According to PBEsol ΔSCF on r²SCAN+rVV10 geometries, a surface N atom (bonded to 2 Si, and to Si of the adsorbate; 1.4 Å below the adsorbate-free surface's top heavy atom) beside the adsorbed product of the step N-H* + N-SiHCl2* → (N)2SiHCl* + HCl (earlier: SiHCl3 binds at N-H and loses Cl as HCl) on β-Si3N4(0001) with 6.0 NH2 and 6.0 NH per nm² (coverage 0.67 per nm²) (remark: its lab check passed, but had no case like this; the product may have lower forms) has a N 1s core-electron binding energy (CEBE) from the adsorbate-free substrate's vacuum level on a scale anchored to one measured line of 401.12 eV and a XPS chemical shift of N 1s from the substrate component of 0.57 eV.
According to PBEsol ΔSCF on r²SCAN+rVV10 geometries, an N atom (in C6H18N3Si; bonded to 2 C and Si; accepting an H bond from O) of the adsorbed product of the step O-H* + SiH(NMe2)3 → O-Si(NMe2)3* + H2 on α-cristobalite SiO2(101) with 4.9 Q³ silanols/nm² (at a coverage of 0.61/nm²) (remark: its lab check passed, but had no case like this; the product may have lower forms) has a N 1s core-electron binding energy (CEBE) from the adsorbate-free substrate's vacuum level on a scale anchored to one measured line of 404.47 eV.
According to r²SCAN ΔSCF on r²SCAN+rVV10 geometries, a surface N atom (bonded to H and 5 Ti; level with the adsorbate-free surface's top heavy atom) beside reacted CF3COOH (split into C2F3O2 (on Ti) and H (on N)) on bare TiN(100) (coverage 0.86 per nm²) (remark: its lab check passed, but had no case like this; other products may be lower) has a N 1s binding energy (referenced to the Fermi level, calibrated to one measured line) of 397.72 eV, a XPS chemical shift of N 1s from the substrate component of 0.50 eV, a N 1s XPS shift due to initial-state effects, measured from the substrate's own peak of 0.01 eV and a relaxation contribution to the N 1s chemical shift with respect to the substrate peak of 0.49 eV.
At the PBEsol ΔSCF on r²SCAN+rVV10 geometries level, an N atom (bonded to N and C, and to Si of the surface) of intact adsorbed benzotriazole on adsorbate-free Si(100) with buckled Si-Si dimers in a p(2×2) arrangement (at a coverage of 0.85/nm²) (remark: its lab check passed, but had no case like this; less sure, as electrons probably drifted into a level that the hole pulls down) shows a N 1s core-electron binding energy (CEBE) from the adsorbate-free substrate's vacuum level on a scale anchored to one measured line of 406.06 eV.